Simulation summary

With G0W0 from r2SCAN (with r2SCAN's spin-orbit coupling added), we obtain for F1 Na3 Te1 (Pm-3m) a calculated difference between the direct and fundamental band gaps (G0W0+SOC) of 0.08 eV.